DFT results

HfZr4S3Se7 [P3m1, No. 156] by TASK -> conduction-band effective mass 0.64 m₀
LiAgPb2Cl6 [R3] by SCAN -> conduction-band effective mass 1.41 m₀
BaSrFeTaO6 [F-43m, No. 216] by LAK (remark: not the ground state) -> conduction-band effective mass 0.80 m₀
Ca5OSe4 [I-4m2] by r2SCAN -> conduction-band effective mass 1.11 m₀
In3AsS3 [Cm, No. 8] by r2SCAN+D4 -> conduction-band effective mass 0.14 m₀
SnSi5 [C2/m, No. 12] by LMBJ -> conduction-band effective mass 0.30 m₀
YInSe3 [R3c, No. 161] by PBEsol -> conduction-band effective mass 0.24 m₀
MgHfO3 [R32, No. 155] by mBJ -> conduction-band effective mass 1.50 m₀